r²SCAN predicts that N at the Cu/β-Si₃N₄ coincidence phase boundary, (111) plane of Cu against (0001) plane of β-Si₃N₄ (optimal segregation site, A = 0.50 nm² per solute, coincidence lattice of 9:1 surface meshes, azimuthal rotation 0°, Si₃N₄ strained by -0.3% and -0.3%) (remark: an idealized interface, with no sites tried inside the Si3N4) has a shortest N–Si interatomic distance involving the solute of 1.74 Å, a shortest N–Cu interatomic distance involving the solute of 1.94 Å, a Bader charge on the N solute atom of -1.66 e and a V_Voronoi of the N solute of 9.3 Å³. r²SCAN predicts that B20 CoSi(001)/TiN(111) CSL heterointerface (Ti-terminated TiN) with interstitial N (optimal segregation site, A = 1.15 nm² per solute, coincidence lattice of 6:15 surface meshes, azimuthal rotation 0°, TiN strained by 1.5% and -2.4%) (remark: an idealized interface, with no sites tried inside the TiN; the host has moments that may be an artifact; the interface was relaxed in a higher electronic state) has a shortest N–Si interatomic distance involving the solute of 1.76 Å, a shortest N–Co interatomic distance involving the solute of 1.86 Å, a shortest N–Ti interatomic distance involving the solute of 1.94 Å, a Bader charge on the N solute atom of -1.91 e and a V_Voronoi of the N solute of 8.5 Å³. r²SCAN gives interstitial N at the Σ3 (111)[1-10] symmetric tilt grain boundary in fluorite NiSi2 (optimal segregation site, A = 0.88 nm² per solute atom) a shortest N–Si interatomic distance involving the solute of 1.66 Å, a shortest N–Ni interatomic distance involving the solute of 2.14 Å, a Bader charge on the N solute atom of -2.08 e and a V_Voronoi of the N solute of 15.5 Å³. r²SCAN gives N_i at the (110) twin boundary in MnP-type NiSi (optimal segregation site, A = 0.68 nm² per solute atom) a shortest N–Si interatomic distance involving the solute of 1.76 Å, a shortest N–Ni interatomic distance involving the solute of 1.95 Å, a Bader charge on the N solute atom of -2.23 e and a V_Voronoi of the N solute of 8.4 Å³.